Formula	Symmetry	Case	Theory	Energy of formation [eV]
BaLaCuS₃	Pnma, No. 62	neutral sulfur vacancy, μ_S at the S-rich limit	r2SCAN	3.95
LiBaAgTe₂	I4̄m2, No. 119	neutral tellurium vacancy, μ_Te at the Te-rich limit	r²SCAN+rVV10	2.74
CeMgZr₃N₆	P2₁/m, No. 11	neutral nitrogen vacancy, μ_N at the N-rich limit	r2SCAN	0.56
SrSn₂Bi	R3̄m, No. 166	neutral bismuth vacancy, μ_Bi at the Bi-rich limit	r²SCAN+rVV10	0.45
La₃AsS₃	R3c, No. 161	neutral sulfur vacancy, μ_S at the S-rich limit	r2SCAN	4.47
LuMoO₃	Pnma, No. 62	neutral lutetium vacancy, μ_Lu at the Lu-rich limit	r2SCAN	5.29
CaGd₃Tb₄N₈	R3̄m, No. 166	neutral nitrogen vacancy, μ_N at the N-rich limit	r2SCAN	-0.23
TiV₂C₂	Fddd, No. 70	neutral carbon vacancy, μ_C at the C-rich limit	r2SCAN	2.12